trigonal lithium aluminum disulfide in P3m1, (11-20) facet
functional: r²SCAN+rVV10
ionization energy: 5.63 eV

trigonal Bi1 Li3 O3 in P-3, (0001) facet
functional: r²SCAN+D4
ionization energy: 4.87 eV

hexagonal As4 I1 Li1 O6 in P6/mmm, (0001) facet
functional: r²SCAN+rVV10
ionization energy: 6.08 eV

hexagonal yttrium oxysulfide, (01-11) facet
functional: DFT (r2SCAN)
ionization energy: 5.40 eV